First-principles data

With r2SCAN+rVV10, we obtain for AgPdTi2 (Fm-3m) (fixed Sc2PdAg cell) a density of states within about 0.2 eV of the Fermi level of 0.946 states/eV per atom, a mean Fermi velocity of 3.344 10⁵ m/s, a spin polarisation near the Fermi level of 25.33 % and a largest spin moment on one atom of 1.070 μB.
Calculations on ordered YHf0.75Zr0.25As (C2/m) with HISS yield a density of states within about 0.4 eV of the Fermi level of 0.677 states/eV per atom.
With optB88-vdW, we obtain for Al2NiRh (Cm) a density of states within about 0.2 eV of the Fermi level of 0.404 states/eV per atom and a mean Fermi velocity of 4.774 10⁵ m/s.
With r2SCAN+rVV10, we obtain for BiNi2O7P (Cm) (fixed Ni2VPO7 cell) a net magnetic moment of 0.36 μB per atom.
With LDA, we obtain for CuInY (P63/mmc) a lowest optical phonon at the zone centre (negative if imaginary) of 24.27 cm⁻¹.
With HSE06, we obtain for B2La2NiPtRh4 (I4/mmm) a density of states within about 0.4 eV of the Fermi level of 0.129 states/eV per atom, a shear modulus (Hill average) of 63.73 GPa, a Young's modulus (Hill average) of 170.7 GPa, a highest zone-centre vibration of the computed cell of 607.8 cm⁻¹, an energy of mixing from LaRh2PtB and LaRh2NiB in the P4/mmm structure of -2.136 meV/atom and a Poisson's ratio (Hill average) of 0.339.
With r2SCAN, we obtain for Fe5Ga (C2/m) (+2.4% uniaxial strain along [010], other dimensions held) a density of states within about 0.2 eV of the Fermi level of 0.508 states/eV per atom, a spin polarisation near the Fermi level of -26.15 %, a largest spin moment on one atom of 2.767 μB, an energy relative to the unstrained cell of 6.464 meV/atom and a uniaxial stress, positive in tension of 6.873 GPa.
With PET-OMat-S (machine-learned potential), we obtain for CdMnO2Se2Sr2 (Cm) an elastic Debye temperature of 252.2 K.
Calculations on AgInPbS3 (Cm) with PET-OMat-S (machine-learned potential) yield a shear modulus (Hill average) of 7.24 GPa, a Young's modulus (Hill average) of 20.43 GPa, a Poisson's ratio (Hill average) of 0.410, a longitudinal speed of sound in a polycrystal of 3.022 km/s, a transverse speed of sound in a polycrystal of 1.181 km/s and an elastic Debye temperature of 131.2 K.
Calculations on As2BaMg (P-6m2) with SevenNet-0 (machine-learned potential) yield an elastic constant C44 of 8.47 GPa, a Poisson's ratio (Hill average) of 0.358, a longitudinal speed of sound in a polycrystal of 3.499 km/s, a transverse speed of sound in a polycrystal of 1.643 km/s and an elastic Debye temperature of 180.6 K.
With PET-OMAD-S (machine-learned potential), we obtain for La2YSnN (P4/mmm) a bulk modulus of 73 GPa.
With HSE06, we obtain for AsMo (P-6m2) a volume of 15.7 Å³ per atom.